Computed values

| compound | space group | case | method | remark | axial ¹⁹³Ir hyperfine coupling b (A∥ = a + 2b) [MHz] |
|---|---|---|---|---|---|
| quartz (SiO2) | P3221 | Ir_Si defect, charge +2, spin 1/2, about C2 symmetry, nucleus: Ir with 4 O at 1.77 to 1.80 Å, part of the defect and with the most spin | hybrid DFT (HSE06) | transition-metal guests' couplings missed their lab check; the orbital term is left out, and may be large; the isotropic part lacks core polarization; in a test radical the isotropic part was over 25% off the all-electron value | -16.2 |